| Compound | Symmetry | System | Method | Remark | Formation energy [eV] |
|---|---|---|---|---|---|
| Pb₄Sn₂S₃Se₃ | Pmm2 | neutral V_S defect (site 1 of 3), pure-element reservoirs, 24-atom supercell | r2SCAN+rVV10+SOC | doubtful: it includes the strain energy of another functional's geometry | 2.29 |
| Ba3LaAg4 | P4/mmm | neutral La interstitial, 32-atom cell, from the pure elements | PET-OMAD-S (machine-learned potential) | - | 1.67 |
| Cd₄Zn₂Se₅Te | Cm | neutral Cdᵢ defect, pure-element reservoirs, 36-atom supercell | r²SCAN | - | 2.19 |
| Ga₂AlAs₃ | Cc | neutral V_As defect (site 2 of 3), pure-element reservoirs, 48-atom supercell | PET-MAD-S 1.6+D3(BJ) (machine-learned potential) | - | 3.73 |
| In₄AlAs₄Sb | I4̄m2 | neutral Al_As defect (next to 4 In), pure-element reservoirs, 30-atom supercell | r²SCAN | - | 2.60 |
| Y4Rh3Bi8 | P-4m2 | neutral Y-on-Rh antisite (site 2 of 3), 30-atom cell, from the pure elements | PBEsol | - | 0.78 |
| Ru₃CuAl₆ | Amm2 | neutral Al_Ru defect (next to 9 Al, 4 Cu and 1 Ru), pure-element reservoirs, 30-atom supercell | PBEsol | - | 1.50 |
| Hf₃ZrC₃N | Cm | neutral V_N defect (next to 3 Hf and 3 Zr), pure-element reservoirs, 48-atom supercell | r²SCAN | doubtful | 3.43 |